DFT results

* BaPtTe6 (P-1, no. 2): vdW-DF-cx calculated Eg^dir 0.510 eV
* lanthanum oxyfluoride (LaOF) (P4/nmm, no. 129), in the unit cell of PrOF: HSE06 calculated Eg^dir 3.769 eV
* GaSbTe3 (P21/m, no. 11): HSE06 calculated Eg^dir 0.642 eV
* AlB2P3 (P3m1): HSEsol calculated Eg^dir 2.211 eV
* LaScTa2O8 (C2, no. 5), (100) in-plane biaxial strain of -1%: HSE06 calculated Eg^dir 5.440 eV
* CaAl2P2 (R-3m), on the lattice of CaAl2As2: PBEsol calculated Eg^dir 1.060 eV
* Na2BrI (R-3m): WC calculated Eg^dir 3.199 eV
* ordered Ge0.3Si0.7 (Imm2, no. 44), +0.5% [010] uniaxial strain: HSE06 calculated Eg^dir 0.961 eV, energy relative to the unstrained structure 0.268 meV/atom, uniaxial stress σ (positive in tension) 0.819 GPa
* ordered Cd0.5Zn0.5Se0.5Te0.5 (R3m, no. 160), (10-10) in-plane biaxial strain of +0.8%: SCAN+rVV10 calculated Eg^dir 0.966 eV
* Ba3Sr3S2Se4 (C2, no. 5): HSE06 calculated Eg^dir 3.277 eV
* BeCuGaSe3 (Cm, no. 8): PBE0 calculated Eg^dir 2.474 eV
* KBa2InBr6 (R3): r2SCAN+SOC calculated Eg^dir 3.918 eV
* Be3HgTe4 (P-43m), +3% biaxial strain in the (110) plane: B3PW91 calculated Eg^dir 1.957 eV
* ordered In0.2Ga0.8Sb (R3m, no. 160), (0001) in-plane biaxial strain of -1.2%: HSE06 calculated Eg^dir 0.467 eV, energy relative to the unstrained structure 3.261 meV/atom, direction-averaged in-plane stress σip (positive for tension) -1.470 GPa
* CuAlSTe (Cc), +3% biaxial strain in the (001) plane, other dimensions held: evGW@r2SCAN calculated Eg^dir 2.016 eV
* BaSrAg2S2Se (Cm, no. 8), under an applied pressure of 3 GPa: HSE06 calculated Eg^dir 2.012 eV